First-principles data

With HSE06 on r2SCAN+rVV10 geometries, we obtain for the 180° DW on (010) in o-Hf0.833Y0.083Nb0.083O2 (Pca21) (same tetragonal pattern on both sides, polar layers in registry, one random alloy configuration, 216-site supercell) (remark: not checked against measurements; a lower form on the path isn't counted) a wall energy of 302 mJ/m².